Computed values

aqueous cleavage of the Si-H bond of Si(OSiH3)3-H (a cluster model of silicon's native oxide) by F⁻, extra explicit waters: 3, etchant: 1 M, mechanism: associative by ωB97M-V/SMD//B3LYP-D4 (remark: this method missed its lab check) => E_elec(RC) rel. to isolated reactants -25.3 kJ mol⁻¹, electronic energy of the first saddle point (Si–F bond formation) measured from the separated reactants -45.0 kJ mol⁻¹, electronic energy of the intermediate (IM, adduct) relative to the separated-reactant asymptote -54.2 kJ mol⁻¹, electronic energy of the second transition state relative to the separated reactants (Si-O forms, Si-H breaks and 2 H transfers) 23.0 kJ/mol, electronic energy of the post-reaction complex with respect to the separated reactants -118.8 kJ mol⁻¹
In-Zn-O in the amorphous phase (In:Zn at. ratio 1:3), Zn atom (neighbours O at 1.91, 1.98, 1.99 and 2.05 Å; H at 2.24 Å; nearest metal Zn at 2.70 Å; 2.24 Å from the defect) at interstitial H (charge 0; as H on metal; nearest metals Zn at 1.7 Å, Zn at 2.0 Å, Zn at 2.2 Å, Zn at 2.7 Å and Zn at 2.8 Å) by r²SCAN (remark: a learned potential made the glass; the structure isn't a minimum in HSE06; the isotropic part lacks core polarization; this form is never the stable one in HSE06) => Fermi contact term a_iso for ⁶⁷Zn -16.0 MHz, principal ⁶⁷Zn hyperfine coupling constant of smallest magnitude -14.6 MHz, intermediate-magnitude principal component of the zinc-67 hyperfine interaction -16.4 MHz, largest-magnitude principal value of the ⁶⁷Zn hyperfine tensor -17.1 MHz
bare W(110) versus amorphous Si3N4 with 4.3 NH2 and 4.3 NH per nm², initial uptake of bis(tert-butylimido)bis(dimethylamido)molybdenum after the inhibitor aniline (100 Pa; a full layer wherever it stays), precursor at 10 Pa by transition-state theory on rev-vdW-DF2//r2SCAN+rVV10 (no better than guessing on published processes) (remark: this method missed its lab check on sticking probabilities; first steps on ideal surfaces, not a film's selectivity; one patch of a glass that a learned potential made; the slab has a lower form; this approach missed its lab check on selectivity; uptake on W(110) is rough) => log10 of the uptake rate ratio of W(110) to Si3N4 at 150 °C 4.0, log10 of the uptake rate ratio of W(110) to Si3N4 at 250 °C 3.0, log10 of the uptake rate ratio of W(110) to Si3N4 at 350 °C 2.3
O2 adsorbed on hydroxylated monoclinic HfO2(001), with 7.6 bridging OH per nm², coverage 0.95 per nm², intact by r2SCAN+rVV10 => minimum O-Hf distance between adsorbate O and surface Hf 3.01 Å, min. d(H···O), H-bond with surface O-H as the donor 2.29 Å, largest change in O–O bond distance upon adsorption 0.001 Å
Zr2NiP (zirconium nickel phosphide) (space group No. 11), r2SCAN cell and atomic positions, with c > a > b by r2SCAN with spin–orbit coupling => mean Fermi velocity vF 3.54 ×10⁵ m/s
C2H6 on a free-standing MoS2 monolayer, adsorbed as the whole molecule, 0.72 per square nanometre by r2SCAN+rVV10 => shortest adsorbate-surface H(ads)···S(surf) contact (non-bonded) 3.00 Å, largest change in C–H bond distance upon adsorption 0.002 Å, largest change in C–C bond distance upon adsorption -0.001 Å
Ru (0001), bare, HfCl4 adsorbed on a full inhibitor layer of bis(dimethylamino)dimethylsilane (bound by SiMe2(NMe2)2 → SiC6H17N2* + ½ H2; 1.9 per nm²), 1.57 nm² surface unit cell by transition-state theory on optB88-vdW//r2SCAN+rVV10 (remark: not checked against measurements; with estimated vibrations) => Arrhenius activation energy of molecular desorption at 250 °C 0.79 eV, base-10 logarithm of the rate constant for desorption of the intact molecule in s⁻¹ at 150 °C 8.1, base-10 logarithm of the rate constant for desorption of the intact molecule in s⁻¹ at 250 °C 10.0, base-10 logarithm of the rate constant for desorption of the intact molecule in s⁻¹ at 350 °C 11.2
clean GaN(10-10), ordered monolayer of the thiol C12H26S (R-SH → RS* + H*, R = dodecyl, H* on a surface anion), 4.06 molecules per square nanometre, with 2 in the computational cell by rev-vdW-DF2 (remark: this kind of calculation missed its lab check; such tilts were far too large) => mean polar angle of the tail axes w.r.t. the surface normal 45.5 degrees